DFT results

With r2SCAN+D3(BJ), we obtain for Hf3Ta2Se10 (C2/m, No. 12) an average layer-to-layer distance of 6.223 Å.
With PET-OMAD-S (machine-learned potential), we obtain for CsK2InBr4 (I4/mmm, No. 139) (remark: doubtful: the cell and its end members may not have kept one structure) a ΔE_mix vs. I4/mmm K3InBr4 and I4/mmm Cs3InBr4 of 15.39 meV/atom.
Calculations on the (1 0 0) surface of ordered AlP0.2Sb0.8 (I-4, No. 82) (slab thickness = 14.2 Å) with r2SCAN yield a valence band maximum below the vacuum level of 4.83 eV.
With optPBE-vdW, we obtain for Nb2B3 (Cmcm, No. 63) an average DOS within approximately ±0.2 eV of the Fermi level of 0.287 states/eV per atom.